HISS run on silicon, carbon interstitial next to a substitutional arsenic impurity, net spin 0 μB at charge +1 and 1 μB at charge 0, in a metastable form at charge 0 (remark: such values missed their lab check) finished: E(q = +1, R_eq of q = 0) − E(q = +1, R_eq of q = +1) = 0.15 eV, electron–phonon coupling strength (Huang–Rhys factor) in charge state +1, from the geometry of charge state 0 = 5.8, accepting-mode phonon energy ħΩ for charge state +1, along the +1/0 configuration coordinate = 26 meV, E(q = 0, R_eq of q = +1) − E(q = 0, R_eq of q = 0) = 0.07 eV, electron–phonon coupling strength (Huang–Rhys factor) in charge state 0, from the geometry of charge state +1 = 3.1, accepting-mode phonon energy ħΩ for charge state 0, along the +1/0 configuration coordinate = 21 meV
DD-r²SCAN run on monoclinic hafnium oxide, cobalt interstitial, net spin 2 μB at charge +1 and 1 μB at charge 0, in a metastable form at charge +1 (remark: such values missed their lab check) finished: E(q = +1, R_eq of q = 0) − E(q = +1, R_eq of q = +1) = 1.33 eV, electron–phonon coupling strength (Huang–Rhys factor) in charge state +1, from the geometry of charge state 0 = 52, accepting-mode phonon energy ħΩ for charge state +1, along the +1/0 configuration coordinate = 21 meV, E(q = 0, R_eq of q = +1) − E(q = 0, R_eq of q = 0) = 1.45 eV, electron–phonon coupling strength (Huang–Rhys factor) in charge state 0, from the geometry of charge state +1 = 49, accepting-mode phonon energy ħΩ for charge state 0, along the +1/0 configuration coordinate = 26 meV